Simulation summary

| crystal | symmetry | system | functional | remark | result |
|---|---|---|---|---|---|
| reaction Rh(hfac)(CO)2* → Rh(hfac)(CO)* + CO* on Rh(111) precovered with 5.7 CO per nm² | - | 1.57 nm² cell, hfac: hexafluoroacetylacetonate | RPBE//rev-vdW-DF2 | the top lies below the separated reactants or products | ETS relative to the gas-phase reactant 1.48 eV; difference in gas-referenced transition-state energy between the covered and clean surfaces (covered − clean) 1.62 eV |
| monoclinic HfO₂ | No. 14 | defect pair of Si replacing Hf and an O-site vacancy, 3-fold Hf-coordinated O site, mean distance 2.08 Å, total magnetic moment 0 μB for q = -2 and 1 μB for q = -3, metastable configuration for q = -2 | HISS | it has rearranged away from the named sites; one charge is never the lowest (negative U); from an extrapolated curve; such barriers missed their lab check, and real ones can be far lower | Marcus electron-capture barrier, q = -2 0.05 eV |
| amorphous phase of GeSe | - | reaction Ge-Se + HCl → Ge-Cl + H-Se of one molecule with one Ge-Se bond, in the transition-state structure for one 2.55 Å bond of the attacked GeSe2 unit, selected for a low-energy TS, the leaving Se bridging 2 Ge at an angle of 107° | r2SCAN+rVV10 | a learned potential made the glass; the attacked bond doesn't fully break | Bader charge on Ge at the site of attack 0.83 e; net Bader charge on the departing Se -0.51 e; Bader charge q of the Cl from the incoming molecule -0.55 e; Bader charge of the transferred hydrogen 0.23 e |
| cubic Au | No. 225 | Rh_Au at the 60° 1/2⟨110⟩ dislocation, b = 1/2⟨110⟩, line direction ⟨110⟩, slip plane (111), defect spacing of 8.7 Å along the line | RPBE on PBEsol geometries | the same calculation in r2SCAN missed its lab check in other metals | Eb to the dislocation, positive if attractive 0.04 eV |
| clean low-quartz SiO₂(0001) terminated by siloxane bridges | - | band of the rock of CH3 bonded to N (the 2nd highest in wavenumber of 4 such; one mode per cell) at the reacting site after the step SiMe3(NMe2) → SiMe3* + NMe2*, 1.4 nm² supercell | r2SCAN+rVV10 | the product may have lower forms | band composition (share of the assigned motion) 80 % |
| cleavage by aqueous H₃PO₄ of the Si–N bond of SiF₂-NH in cyclic SiF₂NH(SiH₂NH)₃, a cluster model for silicon nitride | - | 3 additional H2O treated explicitly, etchant at 1 mol dm⁻³, associative route as a second alternative to the lowest found | PBE0-D3(BJ)/SMD//B3LYP-D4 | this method missed its lab check; ωB97M-V's Si-N barriers are far below those from measured etch rates | Δ‡G at 25 °C (greatest increase from the reactants or any preceding local minimum) 51.5 kJ/mol |
| tetragonal Nb₄N₃ | No. 139 | O in an interstitial position, most stable site, O replaces N and kicks it off its lattice site, O bonded to 6 Nb, displaced N off-lattice | r2SCAN meta-GGA | - | O LVM energy (lowest of 3 modes, fixed host) 42 meV; ħω_2 of O in the frozen host (ω1 ≤ ω2 ≤ ω3) 45 meV; highest vibrational mode energy ħω of O (host atoms fixed) 52 meV |
| amorphous In-Ga oxide (In:Ga = 2:1) | - | O atom (bonded to 3 In; to 3 In and 1 Ga without the defect; 3.66 Å from the defect) at interstitial H (charge -1; as H on metal; nearest metals In at 2.0 Å, In at 2.0 Å, Ga at 3.0 Å, Ga at 3.2 Å and In at 3.5 Å) | LAK on r2SCAN geometries | such values missed their lab check; a learned potential made the glass; usually not the lowest form at this charge; includes a lasting rearrangement of the glass; the sign means little, as η is near 1 | ¹⁷O C_Q 2.71 MHz |